Computed values

According to DFT-PBEsol, LiCuBr2 in Pmn21 (remark: doubtful) has a unit-cell edge length b of 6.932 angstrom. According to r2SCAN+D3(BJ), ZrTiSe3Te in Pm has a unit-cell edge length b of 3.701 angstrom and a cell length c of 6.449 angstrom.